Calculated properties

According to r2SCAN+rVV10, Y3AlC3 (Pmma) has a surface energy γ of the lowest-energy face in its most stable termination of 1.20 J/m^2 and a Φ (lowest-energy face, lowest-energy termination) of 3.44 eV.